Simulation summary

We ran HSE06+D3 on Hg3HfCl6 [P-1] and found that its magnetization M is 0.0 μB per atom.